When HCN* → CH* + N* on the Sc/Si-terminated ScSi(010) surface (lattice constants c < a < b) is calculated with harmonic transition-state theory on rev-vdW-DF2 (remark: this method missed its lab check on barriers; a lower minimum than the products' lies just after the saddle), the base-10 logarithm of the per-site reverse rate constant in s⁻¹ at 300 °C and unit coverages is 3.5. We ran harmonic transition-state theory on RPBE//rev-vdW-DF2 on *CoH(PF₂) → *Co(PF₂) + *H on the Al/Co-terminated CoAl(110) facet (remark: a ligand is bound by another atom than usual) and found that its base-10 logarithm of the per-site reverse rate constant in s⁻¹ at 300 °C and unit coverages is 11.3. When metal–ligand bond scission on Rh(211) (Rh(cyclo[C(CHCH₃)CHCHCHCH])(cod)* → Rh(cod)* + cyclo[C(CHCH₃)CHCHCHCH]*) (cod: 1,5-cyclooctadiene) is calculated with harmonic transition-state theory on optB88-vdW//rev-vdW-DF2 (remark: the same calculation in rev-vdW-DF2 missed its lab check on barriers), the base-10 logarithm of the per-site reverse rate constant in s⁻¹ at 300 °C and unit coverages is 0.8. When the bond-breaking step HCOOH* → HCOO* + hydrogen adatom on ruthenium (101̄5) with a preadsorbed CO density of 8.9 nm⁻² (surface cell area 1.35 nm²) is calculated with harmonic transition-state theory on rev-vdW-DF2 (remark: this method missed its lab check on clean surfaces' barriers; the search may have missed a lower arrangement of the layer), the base-10 logarithm of the per-site reverse rate constant in s⁻¹ at 300 °C and unit coverages is 4.6. When the reaction TiCpCl3* + SiH3* → TiCpCl2* + SiH3Cl* on Si/Ti-terminated Ti5Si3(0001) is calculated with harmonic transition-state theory on r2SCAN+rVV10//rev-vdW-DF2 (remark: the same calculation in rev-vdW-DF2 missed its lab check on barriers; run without spin, with rev-vdW-DF2's change with spin added; the program warned about an electronic state; an adsorbate's ring lies on the surface, and has nearly left its metal), the base-10 logarithm of the per-site reverse rate constant in s⁻¹ at 300 °C and unit coverages is -17.3. We ran harmonic transition-state theory on rev-vdW-DF2 on SiCl₂I* → SiClI* + Cl* on C49 TiSi₂(021) (Si-terminated, a < c < b setting) (remark: this method missed its lab check on barriers; the surface itself rearranges; further bonds break past the saddle) and found that its base-10 logarithm of the per-site reverse rate constant in s⁻¹ at 300 °C and unit coverages is 7.1. When the elementary step Mo(PF₃)₂* + * → Mo(PF₃)* + PF₃* on Si-terminated Mo₅Si₃(110) is calculated with harmonic transition-state theory on r2SCAN+rVV10//rev-vdW-DF2 (remark: the same calculation in rev-vdW-DF2 missed its lab check on barriers; a ligand is bound by another atom than usual; an earlier saddle may be higher), the base-10 logarithm of the per-site reverse rate constant in s⁻¹ at 300 °C and unit coverages is -1.3. We ran harmonic transition-state theory on rev-vdW-DF2 on the reaction Pt(MeCp)(CH3)3* → Pt(cyclo[C(CH2)CHCHCHCH])(CH3)3* + H* on Pt(111) (remark: this method missed its lab check on barriers; an adsorbate's ring lies on the surface, and has nearly left its metal) and found that its base-10 logarithm of the per-site reverse rate constant in s⁻¹ at 300 °C and unit coverages is -3.5. When N₂H₄(a) → NH₂NH(a) + H(a) on the Ir(211) surface with a preadsorbed fluorine density of 12.8 atoms/nm² (surface cell area 1.09 nm²) is calculated with harmonic transition-state theory on optB88-vdW//rev-vdW-DF2 (remark: the same calculation in rev-vdW-DF2 missed its lab check on clean surfaces' barriers), the base-10 logarithm of the per-site reverse rate constant in s⁻¹ at 300 °C and unit coverages is 5.7. We ran harmonic transition-state theory on RPBE//rev-vdW-DF2 on the dissociation of adsorbed SiH₂I₂ into adsorbed SiHI₂ and H on the Co-covered, Si-terminated CoSi₂(111) surface (5.4 Co nm⁻²) (surface cell area 1.12 nm²) (remark: no saddle was found on the path) and found that its base-10 logarithm of the per-site reverse rate constant in s⁻¹ at 300 °C and unit coverages is 7.4 and its log₁₀ of the surface reaction probability per collision from the gas phase at 300 °C is 0.0. We ran harmonic transition-state theory on r2SCAN+rVV10//rev-vdW-DF2 on decomposition of adsorbed Al(C₂H₅)₃Cl to adsorbed Al(C₂H₅)₂Cl and adsorbed C₂H₅ on Al/Ru-terminated RuAl(110) (remark: the same calculation in rev-vdW-DF2 missed its lab check on barriers; the slab's lower magnetic state isn't used) and found that its base-10 logarithm of the per-site reverse rate constant in s⁻¹ at 300 °C and unit coverages is -5.1. We ran harmonic transition-state theory on RPBE//rev-vdW-DF2 on SiF₄* → SiF₃* + F* on Si-terminated PtSi(011) (b < a < c) with 10.1 Si nm⁻² preadsorbed (surface cell area 1.58 nm²) and found that its base-10 logarithm of the per-site reverse rate constant in s⁻¹ at 300 °C and unit coverages is -2.7 and its log₁₀ of the surface reaction probability per collision from the gas phase at 300 °C is -13.4.